Ga6As2PSb3 [P31m]
functional: PET-OMat-S (machine-learned potential)
Voigt–Reuss–Hill shear modulus: 30.79 GPa
E_VRH: 76.93 GPa
maximum phonon frequency at Γ (simulation cell): 321.5 cm^-1
mixing energy relative to Ga2AsSb and Ga2PSb in the P3m1 structure: -1.807 meV atom⁻¹
Poisson's ratio (Voigt–Reuss–Hill average): 0.249
empirical Vickers hardness estimate: 4.649 GPa